Calculated properties

r2SCAN+rVV10 run on Li on free-standing pristine 1L 1H-MoS2 under +2% biaxial strain (tensile), at the saddle point for penetration through the sheet (remark: the saddle is unconfirmed) finished: absolute out-of-plane displacement from the sheet mid-plane = 0.30 angstrom, Li Bader charge = 0.81 e, minimum Li–Mo separation = 2.23 angstrom, minimum Li–S separation = 2.25 angstrom, energy cost of deforming the sheet = 2.61 eV
RPBE run on single molybdenum adatom on a bare TaC(100) surface, unreacted with the surface (remark: the same calculation in r2SCAN+rVV10 missed its lab check) finished: Eb = E_slab + E_atom − E_slab+atom = 2.80 eV
PBEsol ΔSCF on r2SCAN+rVV10 geometries run on SiO2(101) (α-cristobalite, OSiMe3: 2.4 nm⁻², OH: 2.4 nm⁻²), Cl atom (bonded to B; one of 3 alike) of intact adsorbed BCl3, adsorbate coverage of 0.61 per nm² (remark: its lab check passed, but had no case like this; one of several forms of this termination; at best metastable, as a reacted form is lower) finished: Cl 2p3/2 core-electron binding energy (CEBE) from the adsorbate-free substrate's vacuum level on a scale anchored to one measured line = 204.26 eV
PBEsol ΔSCF on r2SCAN+rVV10 geometries run on Ru(0001) (clean surface), surface Ru atom (bonded to 9 Ru, and to 2 C and Pt of the adsorbate; 0.2 Å above the adsorbate-free surface's top heavy atom) beside intact adsorbed Pt(MeCp)Me3, adsorbate coverage of 0.99 per nm² (remark: its lab check passed, but had no case like this; partly dissociated, with a bond stretched by over 18%; at best metastable, as a reacted form is lower) finished: EB(Ru 3d5/2) (EF = 0, calibrated to one experimental line) = 279.80 eV, XPS chemical shift of Ru 3d5/2 from the substrate component = -0.19 eV
r²SCAN run on low-density a-InGaZnO4 (5.53 g/cm³) with interstitial H (remark: a learned potential made the glass; not checked against measurements; some of its traps are shallow in r2SCAN, and may ionise in a larger cell) finished: inter-site SD of the energy change on going from the hydride to a hydroxyl beside two trapped electrons at net charge -1 = 0.30 eV
HSE06 on r2SCAN geometries run on amorphous InGaZnO_x (In/Ga/Zn molar ratio 2/3/1), Zn atom (neighbours O at 1.88, 1.91, 2.09 and 2.18 Å; nearest metal Ga at 2.90 Å; 5.64 Å from the defect) at an O vacancy holding one H (charge 0; as H on metal; the missing O was bonded to 1 In and 2 Ga; nearest metals In at 2.0 Å, Zn at 2.2 Å, In at 3.1 Å, Ga at 3.2 Å and Ga at 3.2 Å) (remark: a learned potential made the glass; this form is never the stable one in HSE06) finished: site-projected s spin magnetisation (PAW sphere) = 0.008 electrons, atomic p spin population (PAW sphere) = 0.021 electrons, on-site d spin population (PAW sphere) = 0.025 electrons
r²SCAN run on O vacancy (V_O) in an MIM stack of amorphous Al2O3 with Ru(0001) electrodes, 3-fold Al-coordinated site in a-Al2O3, 3.6 Å from the electrode's outermost plane at interface 2, 10.5×10¹³ cm⁻² (remark: one site in one model; unstable Bader basins) finished: change in the electrode's Bader electron count caused by the defect = 0.03
rev-vdW-DF2//r2SCAN+rVV10 run on acetylacetone (enol) adsorbed on Si0.5Ge0.5(100), with OH on each dimer's Si and H on its Ge, on alternate sides of the row, coverage 0.82 per nm², reacted: 1 of its O on 1 Si, 1 of its C on 1 Ge, inserted into a surface bond, and in the surface 1 Ge-Si bond opened (remark: not checked against measurements; one random arrangement of the alloy; other products may be lower) finished: energy change on reactive adsorption of the gas-phase molecule (negative if exothermic) = -0.80 eV
r²SCAN run on Zr (P63/mmc), H migration by the interstitial mechanism, at the highest saddle for diffusion in three dimensions, H next to 3 Zr finished: nearest H–Zr separation = 1.92 angstrom, d(H–nearest ideal Zr site) = 1.80 angstrom, H jump distance = 2.00 angstrom
transition-state theory with Eckart tunneling on r2SCAN-D4//ωB97X-D3(BJ) run on vapor-phase ligand metathesis of Ni(CH2CHCH2)2 with SiH2Cl2 giving Ni(CH2CHCH2)Cl and SiH2ClCH2CHCH2 (remark: not checked against measurements) finished: base-10 logarithm of the limiting high-pressure rate constant k∞ in cm³ molecule⁻¹ s⁻¹ at 100 °C = -22.7, base-10 logarithm of the limiting high-pressure rate constant k∞ in cm³ molecule⁻¹ s⁻¹ at 200 °C = -21.1, base-10 logarithm of the limiting high-pressure rate constant k∞ in cm³ molecule⁻¹ s⁻¹ at 300 °C = -20.1, base-10 logarithm of the limiting high-pressure rate constant k∞ in cm³ molecule⁻¹ s⁻¹ at 400 °C = -19.3
ωB97X-D3(BJ) run on vapor-phase ligand metathesis of MoF5 with Si2H6 giving MoHF4 and SiH3SiH2F finished: ΔS_rxn at 298 K and 1 bar = 13.3 J/(mol K), zero-point vibrational energy contribution to the heat of reaction = 2.5 kJ/mol
r²SCAN run on magnesium at the [1-10] tilt Σ3 (112) symmetric coincidence-site-lattice grain boundary in BCC Mo, Γ = 1/0.73 atoms/nm² (remark: only its sign was checked against measurements) finished: Rice-Wang strengthening energy per solute atom (positive = strengthening, negative = embrittling), solute left at its as-cleaved site = -1.41 eV, ΔW_sep (solute at its as-cleaved surface site) = -0.31 J/m²